Computed values

r2SCAN meta-GGA predicts that an O atom (bonded to 3 Ga and 1 Zn; to 2 Ga and 1 Zn without the defect; 2.48 Å from the defect) at interstitial H (charge -1; as H on metal; nearest metals Ga at 1.7 Å, In at 2.0 Å, In at 2.7 Å, Ga at 3.1 Å and Ga at 3.1 Å) in melt-quenched amorphous InGaZnO₄ (quench rate 270 K/ps) (remark: such values missed their lab check; a learned potential made the glass; usually not the lowest form at this charge; the sign means little, as η is near 1) has a ¹⁷O quadrupole coupling C_Q (eQV_zz/h) of 3.62 MHz and an asymmetry parameter η of the electric field gradient tensor of 0.97.
r2SCAN+rVV10 predicts that the reaction PH3(g) + CH3* → PH2* + CH4(g) (exchange with a surface group; the molecule's H atom bonds to the surface group's C atom, and the rest of the molecule stays on the surface) at a surface Ga atom on otherwise bare GaP(001)(2×4) mixed-dimer surface (H on an adjacent P, 2.36 nm² surface cell) has a Bader charge on the reacting Ga atom in the transition state of 0.57 e, a Bader charge on the reacting C atom in the transition state of -0.42 e, a Bader charge on the reacting P atom in the transition state of 0.76 e and a Bader charge on the reacting H atom in the transition state of 0.18 e.